Calculated properties

r2SCAN with HSE06 band edges gives O on P's site in Ga2SbP (I-42d) (in the growth that favours it most) a ΔH_f (E_F = E_VBM + E_g/2) of 1.97 eV.
hybrid DFT (HSE06) predicts that the W_In-Ge_In associate in cubic diindium trioxide (remark: shallow levels aren't counted) has a highest thermodynamically stable charge state of 4 e and a most negative stable charge state of 2 e.